r2SCAN predicts that monoclinic Br<sub>2</sub>EuH<sub>2</sub>O<sub>2</sub>Pb (space group Cm, no. 8) has a number of electrons in occupied 4f states per Eu atom of 7.0, a europium 4f band centre (filled states only, valence band top at zero) of -0.11 eV, a number of electrons in occupied 2p states per O atom of 4.9, an oxygen 2p band centre (filled states only, valence band top at zero) of -6.51 eV, a number of electrons in occupied 1s states per H atom of 0.3 and a hydrogen 1s band centre (filled states only, valence band top at zero) of -8.96 eV.
r2SCAN+rVV10 gives tetragonal BaFeP (space group P4/nmm, no. 129) an average volume per atom of 26 Å³ per atom.
r2SCAN predicts that Ba2Pt4Ga3Bi (space group P-4m2) has a theoretical band gap of 0.0 eV.
r2SCAN predicts that orthorhombic CuPd<sub>3</sub>Ti (space group Cmcm, no. 63) has an average volume per atom of 14 Å³ per atom.
r2SCAN gives O12PrSb5 (space group R-3m) an average QTAIM charge of Pr of 2.32 e, an average QTAIM charge of Sb of 2.68 e and an average QTAIM charge of O of -1.31 e.
r2SCAN gives hexagonal Ga<sub>2</sub>MgPt<sub>3</sub> (space group P6/mmm, no. 191) a first-neighbor distance r(Pt–Ga) of 2.57 Å and a first-neighbor distance r(Mg–Pt) of 2.76 Å.
r2SCAN+rVV10 predicts that RbAcSn2Cl8 (space group P-1) has a theoretical min. direct gap of 4.18 eV and a theoretical E<sub>gap</sub> with SO coupling of 3.96 eV.
r2SCAN+rVV10 predicts that monoclinic barium ditelluride (BaTe<sub>2</sub>) (space group C2/m, no. 12) has an electron effective mass at 4° from the a axis of 0.22 m_0, a m<sub>e</sub>*[010] of 0.23 m_0 and an electron effective mass along a direction 4° from the reciprocal axis c* of 4.4 m_0.
r2SCAN gives ZnTi2Se4 (space group Fd-3m) a net magnetization of 0.15 T and an electron spin polarisation at ε<sub>F</sub> of 98 %.
r2SCAN gives ScCu2Zn (space group Fm-3m) an ω<sub>p</sub> of 5.72 eV, a v<sub>F</sub>,rms of 5.62 ×10⁵ m/s and a ρ<sub>0λ</sub> product of 9.05 ×10⁻¹⁶ Ω m².
r2SCAN gives rhombohedral NiRu<sub>3</sub>Y<sub>2</sub> (space group R-3m, no. 166) a modulus of elasticity in shear of 51.4 GPa, an elastic modulus (E) of 140 GPa, a Poisson's ratio of 0.36, a mass density of 8.79 g/cc, an inverse volume compressibility of 165 GPa and a universal anisotropy index A^U of 0.53.
r2SCAN+rVV10 predicts that RbSbH2Br8 (space group P-1) has an average QTAIM atomic volume of Rb of 29.7 Å³, an average QTAIM atomic volume of Sb of 15.0 Å³, an average QTAIM atomic volume of H of 5.0 Å³ and an average QTAIM atomic volume of Br of 37.9 Å³.
r2SCAN gives tetragonal Al<sub>2</sub>NiPd (space group P4/mmm, no. 123) an ε″ (interband, 3 eV) of 16 and an ε″ (interband, 5 eV) of 7.5.
r2SCAN gives tetragonal AuGe<sub>3</sub>Ir<sub>4</sub>La<sub>2</sub> (space group P-4m2, no. 115) a hyperbolic spectral bandwidth Δ(ħω) of 0.00 eV and a mean interband ε″ (800–2500 nm) of 33.
r2SCAN+U gives tetragonal MnMoO<sub>6</sub>Ta (space group P4<sub>2</sub>nm, no. 102) a hole effective mass m<sub>h</sub>* in the (001) plane of 1.1 m_0.
r2SCAN predicts that monoclinic Al<sub>8</sub>Pd<sub>2</sub>Sr (space group C2/m, no. 12) has an unscreened Drude plasma frequency ħω_p of 4.77 eV, a smallest principal value of unscreened ħω_p of 4.25 eV, a lowest volume plasmon energy E<sub>p</sub> of 14.80 eV, a −ε′/ε″ (633 nm) of 0.13, a fraction of incident sunlight absorbed by an opaque specimen of 37 % and a visible light transmission (VLT) through a 10 nm film of 21 %.